Calculations on the reaction Hf-O + HF → Hf-F + H-O of one molecule with one Hf-O bond in amorphous phase of HfO2 (at one 1.92 Å bond picked for a low transition state and for a low product, with the attacked Hf bonded to 7 O, and the leaving O to 2 Hf at an angle of 113° to the bond, in the product) with r²SCAN+rVV10 (remark: a learned potential made the glass; other bonds change too; the molecule falls apart with no barrier; the attacked bond doesn't fully break) yield a Bader charge of the attacked Hf of 2.66 e, a Bader charge of the leaving O of -1.29 e, a Bader charge of the molecule's F of -0.77 e and a Bader charge of the transferred H of 0.64 e.